| compound | space group | system | theory | remark | defect formation energy [eV] |
|---|---|---|---|---|---|
| Pt3PdSi2 | C222 | neutral Pt vacancy (site 3 of 3), 24-atom cell, from the pure elements | LDA | doubtful: it includes the strain energy of another functional's geometry | 2.35 |
| Na3Cu5O4 | Cm, No. 8 | neutral missing O atom (next to 2 Cu), 24-atom supercell, referenced to the pure elements | PBE+D3 | - | 3.89 |
| Mg3GaAlO6 | R3m, No. 160 | neutral missing O atom (site 3 of 6), 44-atom supercell, referenced to the pure elements | r2SCAN+D3(BJ) | doubtful: it includes the strain energy of another functional's geometry | 6.41 |
| In4YGaAl6N12 | P1 | neutral Ga-on-In antisite (site 1 of 4), 24-atom cell, from the pure elements | PBEsol | - | -0.99 |